We ran HSE06 on N on O's site next to N on O's site in monoclinic HfO2 (P21/c) (remark: N_O–N_O(+6) may not be converged) and found that its net spin moment (charge +6) is 0 μB.